| formula | symmetry | functional | result |
|---|---|---|---|
| tetragonal Zr12AgAl3 | P4/mmm | r2SCAN | plasma frequency 2.97 eV; rms Fermi velocity 2.75 ×10⁵ m/s; resistivity times mean free path 16.9 ×10⁻¹⁶ Ω m²; lowest plasma frequency 2.91 eV; highest plasma frequency 2.99 eV; resistivity times mean free path along best axis 16.4 ×10⁻¹⁶ Ω m² |
| Cu2Ag3Au2 | Cmmm | r2SCAN | plasma frequency 7.18 eV; rms Fermi velocity 10.7 ×10⁵ m/s; resistivity times mean free path 10.7 ×10⁻¹⁶ Ω m²; lowest plasma frequency 6.74 eV; highest plasma frequency 7.50 eV; resistivity times mean free path along best axis 8.99 ×10⁻¹⁶ Ω m² |
| monoclinic Zr2GaSi | P21/m | r2SCAN | plasma frequency 3.69 eV; rms Fermi velocity 4.98 ×10⁵ m/s; resistivity times mean free path 18.4 ×10⁻¹⁶ Ω m²; lowest plasma frequency 2.63 eV; highest plasma frequency 4.95 eV; resistivity times mean free path along best axis 10.3 ×10⁻¹⁶ Ω m² |
| tetragonal Sc2MgAu | P4/mmm | r2SCAN | plasma frequency 3.02 eV; rms Fermi velocity 5.18 ×10⁵ m/s; resistivity times mean free path 28.7 ×10⁻¹⁶ Ω m²; lowest plasma frequency 1.91 eV; highest plasma frequency 4.47 eV; resistivity times mean free path along best axis 13.4 ×10⁻¹⁶ Ω m² |
| orthorhombic Y3ScTe4 | Cmmm | r2SCAN+rVV10 | plasma frequency 5.09 eV; rms Fermi velocity 6.73 ×10⁵ m/s; resistivity times mean free path 13.4 ×10⁻¹⁶ Ω m²; lowest plasma frequency 5.05 eV; highest plasma frequency 5.13 eV; resistivity times mean free path along best axis 13.2 ×10⁻¹⁶ Ω m² |
| NaCl-type ScAs | - | r2SCAN | plasma frequency 2.62 eV; rms Fermi velocity 7.14 ×10⁵ m/s; resistivity times mean free path 52.2 ×10⁻¹⁶ Ω m² |
| tetragonal HfTiRh | P4/mmm | r2SCAN | plasma frequency 3.68 eV; rms Fermi velocity 3.77 ×10⁵ m/s; resistivity times mean free path 14.9 ×10⁻¹⁶ Ω m²; lowest plasma frequency 3.25 eV; highest plasma frequency 3.88 eV; resistivity times mean free path along best axis 13.3 ×10⁻¹⁶ Ω m² |
| Ca2ZnAl7 | P4mm | r2SCAN | plasma frequency 4.11 eV; rms Fermi velocity 7.55 ×10⁵ m/s; resistivity times mean free path 24.2 ×10⁻¹⁶ Ω m²; lowest plasma frequency 2.14 eV; highest plasma frequency 4.80 eV; resistivity times mean free path along best axis 18.2 ×10⁻¹⁶ Ω m² |
| ScTa2Ru | Immm | r2SCAN | plasma frequency 4.71 eV; rms Fermi velocity 4.60 ×10⁵ m/s; resistivity times mean free path 10.9 ×10⁻¹⁶ Ω m²; lowest plasma frequency 3.63 eV; highest plasma frequency 5.49 eV; resistivity times mean free path along best axis 7.86 ×10⁻¹⁶ Ω m² |
| orthorhombic ScNbB3 | Cmcm | r2SCAN | plasma frequency 4.59 eV; rms Fermi velocity 5.36 ×10⁵ m/s; resistivity times mean free path 13.2 ×10⁻¹⁶ Ω m²; lowest plasma frequency 3.68 eV; highest plasma frequency 5.90 eV; resistivity times mean free path along best axis 7.98 ×10⁻¹⁶ Ω m² |
| Pd8CuGe2 | Immm | r2SCAN | plasma frequency 4.26 eV; rms Fermi velocity 5.17 ×10⁵ m/s; resistivity times mean free path 15.5 ×10⁻¹⁶ Ω m²; lowest plasma frequency 3.92 eV; highest plasma frequency 4.71 eV; resistivity times mean free path along best axis 13.8 ×10⁻¹⁶ Ω m² |
| orthorhombic AgBi2RuO8 | Cmmm | r2SCAN | plasma frequency 2.30 eV; rms Fermi velocity 4.23 ×10⁵ m/s; resistivity times mean free path 42.0 ×10⁻¹⁶ Ω m²; lowest plasma frequency 2.04 eV; highest plasma frequency 2.42 eV; resistivity times mean free path along best axis 37.4 ×10⁻¹⁶ Ω m² |
| ZrRhCuGa | F-43m | r2SCAN | plasma frequency 4.22 eV; rms Fermi velocity 4.06 ×10⁵ m/s; resistivity times mean free path 11.4 ×10⁻¹⁶ Ω m² |
| Mg5Pd10Si16 | F-43m | r2SCAN | plasma frequency 1.24 eV; rms Fermi velocity 2.18 ×10⁵ m/s; resistivity times mean free path 78.9 ×10⁻¹⁶ Ω m² |
| tetragonal Ru2FeGa | P4/mmm | r2SCAN | plasma frequency 3.13 eV; rms Fermi velocity 2.48 ×10⁵ m/s; resistivity times mean free path 14.3 ×10⁻¹⁶ Ω m²; lowest plasma frequency 2.54 eV; highest plasma frequency 3.39 eV; resistivity times mean free path along best axis 12.3 ×10⁻¹⁶ Ω m² |
| Y3Fe7Al2 | R-3m | r2SCAN | plasma frequency 3.22 eV; rms Fermi velocity 3.21 ×10⁵ m/s; resistivity times mean free path 18.4 ×10⁻¹⁶ Ω m²; lowest plasma frequency 2.75 eV; highest plasma frequency 3.99 eV; resistivity times mean free path along best axis 15.4 ×10⁻¹⁶ Ω m² |
| Ca8Ir2Au | Cm | r2SCAN | plasma frequency 2.00 eV; rms Fermi velocity 3.20 ×10⁵ m/s; resistivity times mean free path 41.5 ×10⁻¹⁶ Ω m²; lowest plasma frequency 1.77 eV; highest plasma frequency 2.32 eV; resistivity times mean free path along best axis 31.3 ×10⁻¹⁶ Ω m² |
| orthorhombic Y2Rh3Ga9 | Cmcm | r2SCAN | plasma frequency 3.32 eV; rms Fermi velocity 5.05 ×10⁵ m/s; resistivity times mean free path 24.2 ×10⁻¹⁶ Ω m²; lowest plasma frequency 2.55 eV; highest plasma frequency 3.69 eV; resistivity times mean free path along best axis 20.0 ×10⁻¹⁶ Ω m² |
| CaHfZr2N4 | Imma | r2SCAN | plasma frequency 5.53 eV; rms Fermi velocity 8.17 ×10⁵ m/s; resistivity times mean free path 13.7 ×10⁻¹⁶ Ω m²; lowest plasma frequency 5.33 eV; highest plasma frequency 5.78 eV; resistivity times mean free path along best axis 12.8 ×10⁻¹⁶ Ω m² |
| Ca3Rh2Ge2 | Pbcm | r2SCAN | plasma frequency 1.83 eV; rms Fermi velocity 2.83 ×10⁵ m/s; resistivity times mean free path 45.5 ×10⁻¹⁶ Ω m²; lowest plasma frequency 1.05 eV; highest plasma frequency 2.24 eV; resistivity times mean free path along best axis 33.9 ×10⁻¹⁶ Ω m² |
| tetragonal MoRhPd | I4mm | r2SCAN | plasma frequency 6.38 eV; rms Fermi velocity 5.00 ×10⁵ m/s; resistivity times mean free path 6.84 ×10⁻¹⁶ Ω m²; lowest plasma frequency 4.46 eV; highest plasma frequency 7.15 eV; resistivity times mean free path along best axis 5.52 ×10⁻¹⁶ Ω m² |
| Nb3V8Al | P3m1 | r2SCAN | plasma frequency 2.65 eV; rms Fermi velocity 1.83 ×10⁵ m/s; resistivity times mean free path 14.3 ×10⁻¹⁶ Ω m²; lowest plasma frequency 1.51 eV; highest plasma frequency 3.07 eV; resistivity times mean free path along best axis 11.0 ×10⁻¹⁶ Ω m² |
| orthorhombic Mg4AuSn | Pnma | r2SCAN | plasma frequency 4.65 eV; rms Fermi velocity 7.12 ×10⁵ m/s; resistivity times mean free path 17.7 ×10⁻¹⁶ Ω m²; lowest plasma frequency 3.77 eV; highest plasma frequency 5.90 eV; resistivity times mean free path along best axis 12.6 ×10⁻¹⁶ Ω m² |
| tetragonal IrPd3Pt4 | I4/mmm | r2SCAN | plasma frequency 5.61 eV; rms Fermi velocity 3.44 ×10⁵ m/s; resistivity times mean free path 6.43 ×10⁻¹⁶ Ω m²; lowest plasma frequency 5.16 eV; highest plasma frequency 5.81 eV; resistivity times mean free path along best axis 6.11 ×10⁻¹⁶ Ω m² |